Calculated properties

Q: What does vdW-DF-cx give for RbCsPdC2 in P3m1?
A: The atomic volume is 27.2 A^3/atom.

Task: estimate the DD-RSH-CAM result for AsSCl in P21/m.
Answer: calculated E_g 2.08 eV